{"compound": "NH2 adlayer on the Ni/Si-terminated NiSi(010) surface (b < a < c)", "system": "surface cell area 1.16 nm²", "method": "rev-vdW-DF2", "remark": "not checked against measurements; the surface itself rearranges; at best metastable in rev-vdW-DF2; lies above a mixture of thinner and denser layers in rev-vdW-DF2", "average formation energy per adsorbate at a coverage of 10.4 nm⁻², relative to gas-phase NH3 and H2 [eV]": -0.44}
{"compound": "CH3CH(CH3)O adlayer on the Si/Ti-terminated C54-TiSi2(131) surface (a < b < c)", "system": "surface cell area 1.11 nm²", "method": "RPBE//rev-vdW-DF2", "remark": "not checked against measurements", "adlayer energy of formation normalized per adsorbate, 0.9 adsorbates per nm², reference gases CH4, H2O and H2 [eV]": 1.30, "adlayer energy of formation normalized per adsorbate, 1.8 adsorbates per nm², reference gases CH4, H2O and H2 [eV]": 1.32, "adlayer energy of formation normalized per adsorbate, 2.7 adsorbates per nm², reference gases CH4, H2O and H2 [eV]": 1.32, "adlayer energy of formation normalized per adsorbate, 3.6 adsorbates per nm², reference gases CH4, H2O and H2 [eV]": 1.65, "adlayer energy of formation normalized per adsorbate, 4.5 adsorbates per nm², reference gases CH4, H2O and H2 [eV]": 2.00, "adlayer energy of formation normalized per adsorbate, 5.4 adsorbates per nm², reference gases CH4, H2O and H2 [eV]": 2.51}
{"compound": "molybdenum (111) substrate carrying an adsorbed layer of atomic aluminum", "system": "surface cell area 1.2 nm²", "method": "optB88-vdW//rev-vdW-DF2", "remark": "not checked against measurements", "E_form per adsorbate (mean, 0.8 nm⁻², μ_Al = bulk Al) [eV]": -1.38, "E_form per adsorbate (mean, 5.8 nm⁻², μ_Al = bulk Al) [eV]": -1.41, "E_form per adsorbate (mean, 6.7 nm⁻², μ_Al = bulk Al) [eV]": -1.35, "E_form per adsorbate (mean, 8.3 nm⁻², μ_Al = bulk Al) [eV]": -1.24, "E_form per adsorbate (mean, 11.6 nm⁻², μ_Al = bulk Al) [eV]": -1.04, "E_form per adsorbate (mean, 14.1 nm⁻², μ_Al = bulk Al) [eV]": -0.95}
{"compound": "an adlayer of SiF on Rh(111)", "system": "1.01 nm² cell", "method": "rev-vdW-DF2", "remark": "the surface itself rearranges", "adlayer energy of formation normalized per adsorbate, 11.9 adsorbates per nm², reference gases HF, SiH4 and H2 [eV]": -2.62}
{"compound": "adlayer of RuCp on Ru(0001)", "system": "surface cell area 1.59 nm²", "method": "rev-vdW-DF2", "remark": "not checked against measurements", "average formation energy per adsorbate at a coverage of 4.4 nm⁻², relative to bulk Ru and gas-phase CH4 and H2 [eV]": 5.25}
{"compound": "atomic O adsorbed on Si-terminated RhSi(011) (MnP structure type, axes b < a < c)", "system": "surface cell area 1.58 nm²", "method": "rev-vdW-DF2", "remark": "not checked against measurements; the surface itself rearranges; may be far too high, as forms that rebuild the surface were set aside", "average formation energy per adsorbed species at 8.8 per square nanometre, relative to O2 in the gas phase [eV]": -2.61, "average formation energy per adsorbed species at 10.1 per square nanometre, relative to O2 in the gas phase [eV]": -2.57, "average formation energy per adsorbed species at 13.9 per square nanometre, relative to O2 in the gas phase [eV]": -2.51}
{"compound": "an adlayer of CN on W(110)", "system": "1.14 nm² cell", "method": "RPBE//rev-vdW-DF2", "adlayer energy of formation normalized per adsorbate, 6.1 adsorbates per nm², reference gases CH4, NH3 and H2 [eV]": 1.31, "adlayer energy of formation normalized per adsorbate, 7.0 adsorbates per nm², reference gases CH4, NH3 and H2 [eV]": 1.37}
{"compound": "adlayer of iPr-amd on Ni(111)", "system": "1.32 nm² cell, iPr-amd: N,N'-diisopropylacetamidinate", "method": "RPBE//rev-vdW-DF2", "remark": "not checked against measurements", "adlayer energy of formation normalized per adsorbate, 0.8 adsorbates per nm², reference gases CH4, NH3 and H2 [eV]": 9.07, "adlayer energy of formation normalized per adsorbate, 1.5 adsorbates per nm², reference gases CH4, NH3 and H2 [eV]": 9.19, "adlayer energy of formation normalized per adsorbate, 2.3 adsorbates per nm², reference gases CH4, NH3 and H2 [eV]": 10.72}
{"compound": "P/MoSi2(110) (atomic adlayer, tetragonal substrate, Mo/Si termination)", "system": "surface cell area 1.25 nm²", "method": "RPBE//rev-vdW-DF2", "remark": "not checked against measurements; at best metastable in rev-vdW-DF2", "average formation energy per adsorbate at a coverage of 16.8 nm⁻², relative to gas-phase PH3 and H2 [eV]": 0.06}
{"compound": "overlayer of NH2 on Si-terminated TaSi2(10-12)", "system": "surface cell area 1.53 nm²", "method": "r2SCAN+rVV10//rev-vdW-DF2", "remark": "not checked against measurements; the surface itself rearranges; lies above a mixture of thinner and denser layers in rev-vdW-DF2; may be far too high, as forms that rebuild the surface were set aside", "average formation energy per adsorbate at a coverage of 14.4 nm⁻², relative to gas-phase NH3 and H2 [eV]": -0.39}
{"compound": "HCOO overlayer on Ir(211)", "system": "surface cell area 1.09 nm²", "method": "rev-vdW-DF2", "remark": "lies above a mixture of thinner and denser layers in rev-vdW-DF2", "adlayer energy of formation normalized per adsorbate, 6.4 adsorbates per nm², reference gases H2O, CH4 and H2 [eV]": 1.03}
{"compound": "CN on CoSi2(110) with mixed Co/Si termination", "system": "surface cell area 1.21 nm²", "method": "RPBE//rev-vdW-DF2", "remark": "not checked against measurements", "adlayer energy of formation normalized per adsorbate, 0.8 adsorbates per nm², reference gases CH4, NH3 and H2 [eV]": 2.98, "adlayer energy of formation normalized per adsorbate, 3.3 adsorbates per nm², reference gases CH4, NH3 and H2 [eV]": 3.02, "adlayer energy of formation normalized per adsorbate, 4.9 adsorbates per nm², reference gases CH4, NH3 and H2 [eV]": 2.96, "adlayer energy of formation normalized per adsorbate, 6.6 adsorbates per nm², reference gases CH4, NH3 and H2 [eV]": 3.11, "adlayer energy of formation normalized per adsorbate, 8.2 adsorbates per nm², reference gases CH4, NH3 and H2 [eV]": 3.23, "adlayer energy of formation normalized per adsorbate, 9.9 adsorbates per nm², reference gases CH4, NH3 and H2 [eV]": 3.36}